Calculated properties

| formula | symmetry | case | theory | remark | result |
|---|---|---|---|---|---|
| alpha-Al2O3 | R-3c | Ru on Al's site, charge -1 | HSE06 | - | Ru self-force constant along the softest principal axis 35.6 eV/Å²; intermediate principal on-site spring constant k_mid of ruthenium 36.8 eV/Å²; on-site IFC of Ru (stiffest axis) 36.8 eV/Å² |
| the Σ75 (7-51)[11-2] symmetric tilt grain boundary in diamond-cubic C | - | - | HSE06 | from thin grains and few k-points, so it can be tenths of an eV off; the cell has a built-in field | computed band gap 5.64 eV; E_HOMO − E_VBM,bulk -0.18 eV; lowest empty level referenced to the bulk CBM 0.10 eV |